We ran PBEsol on a $\mathrm{Si_{C}}$ center in beta-C$_{2}$CdO$_{4}$ (1 of 8 replaced) and found that its substitution energy is -1.81 eV.

We ran optB88-vdW on a $\mathrm{Pd_{Ru}}$ center in Al$_{4}$Co$_{2}$NiRu (P4/mmm, tetragonal) (1 of 4 replaced) (remark: doubtful: it includes the strain energy of another functional's geometry) and found that its substitution energy is -0.24 eV.

When P substituting for O (next to 1 Ni and 2 W) in NiWO4 (P2/c) (1 in 16) is calculated with PBEsol (remark: not the ground state; doubtful), the substitution energy is 4.14 eV.

When a $\mathrm{Ti_{Hf}}$ center in tetragonal perovskite HfO$_{3}$Sr (1 of 6 replaced) is calculated with r²SCAN (remark: doubtful), the substitution energy is 1.14 eV.

When a $\mathrm{Al_{Si}}$ center in PdSiTi (Pnma, orthorhombic) (1 of 8 replaced) is calculated with mBEEF (remark: doubtful: it includes the strain energy of another functional's geometry), the substitution energy is 0.71 eV.

We ran r²SCAN on a $\mathrm{Ni_{Zn}}$ center (site 3 of 3) in Ca$_{2}$PdSi$_{3}$Zn$_{4}$ (P-4m2, tetragonal) (1 of 12 replaced) and found that its substitution energy is 0.04 eV.

We ran SG4 on Si substituting for Ga (3-fold site) in Ba4SrInGa5 (P-6m2) (1 in 20) (remark: doubtful: it includes the strain energy of another functional's geometry) and found that its substitution energy is 0.14 eV.

We ran r²SCAN on a $\mathrm{Se_{Te}}$ center (4-fold site) in Ir$_{3}$Te$_{8}$ (R-3, rhombohedral) (1 of 32 replaced) and found that its substitution energy is 0.23 eV.

When Sb substituting for Te (next to 2 Ba and 2 La) in BaLa2Te4 (Cmcm) (1 in 16) is calculated with r²SCAN, the substitution energy is 2.33 eV.

When a $\mathrm{Bi_{Ca}}$ center in As$_{2}$Ca$_{2}$Sr (P-3m1, trigonal) (1 of 12 replaced) is calculated with optB88-vdW (remark: doubtful: it includes the strain energy of another functional's geometry), the substitution energy is 2.54 eV.

We ran HSE06 on a $\mathrm{Ge_{Si}}$ center in RhSi$_{2}$Ti$_{2}$ (P4/mbm, tetragonal) (1 of 12 replaced) and found that its substitution energy is 0.61 eV.

When a $\mathrm{Ni_{Cu}}$ center in Ba$_{2}$Cu$_{2}$SSe$_{2}$ (C2/m, monoclinic) (1 of 8 replaced) is calculated with PET-OMat-S (machine-learned potential), the substitution energy is 0.62 eV.

We ran r²SCAN+SOC on a $\mathrm{Mo_{Ru}}$ center in BRu (P-6m2, hexagonal) (1 of 18 replaced) (remark: doubtful: it includes the strain energy of another functional's geometry) and found that its substitution energy is 0.83 eV.

When a vanadium substitutional on Nb in Mo$_{7}$Nb (P4/mmm, tetragonal) (1 of 4 replaced) is calculated with HSE06 (remark: doubtful: it includes the strain energy of another functional's geometry), the substitution energy is -0.05 eV.

When a $\mathrm{Ge_{Si}}$ center in B$_{2}$SiTa$_{5}$ (Fmmm, orthorhombic) (1 of 4 replaced) is calculated with PBEsol, the substitution energy is 0.60 eV.

When a $\mathrm{Cl_{O}}$ center (next to 1 Hf and 1 Zr) in Ba$_{3}$Hf$_{2}$O$_{9}$Zr (P-3m1, trigonal) (1 of 18 replaced) is calculated with LDA (remark: doubtful: it includes the strain energy of another functional's geometry), the substitution energy is 4.38 eV.